DFT results

With r2SCAN+rVV10, we obtain for C17H14O7 in P-1 a density-of-states mass of conduction electrons of 7.4 mₑ, a conduction band effective density of states Nc at 300 K of 5.1e+20 cm⁻³, a ΔE to next CB of 0.04 eV, an effective mass of a hole (m*h) of 3.1 mₑ, a valence band DOS mass of 2.8 mₑ and a 300 K effective density of valence-band states NV of 1.2e+20 cm⁻³.

Calculations on tetragonal CuY2Zn in P4/mmm with r2SCAN meta-GGA yield a hyperbolic bandwidth of 0.00 eV and a mean ε2 over 800–2500 nm (interband only, no Drude term) of 29.